Calculated properties

LC-ωPBE-D3(BJ)/SMD//B3LYP-D4 with no outer waters run on aqueous conversion of [Al(C3H2O4)(H2O)4]⁺ (octahedral, singlet, ligand bound by 2 carboxyl O) to [Al(C3H3O4)(OH)(H2O)4]⁺ (octahedral, singlet, ligand bound by 1 carboxyl O, protonated at carboxyl O), balanced by liquid water; ligand, in any protonation state: malonate (remark: not checked against measurements) finished: standard Gibbs energy change at 25 °C = 41.5 kJ/mol
DFT (r2SCAN) run on amorphous In-Ga-Zn-O (In:Ga:Zn = 3:1:2), O atom (bonded to 2 In and 2 Zn; 3.40 Å from the defect) at interstitial H (charge -1; as H on metal; nearest metals In at 1.8 Å, In at 2.0 Å, In at 2.8 Å, In at 3.0 Å and In at 3.4 Å) (remark: such values missed their lab check; a learned potential made the glass; usually not the lowest form at this charge; includes a lasting rearrangement of the glass) finished: quadrupole coupling C_Q of ¹⁷O = 2.89 MHz, field-gradient asymmetry η = 0.79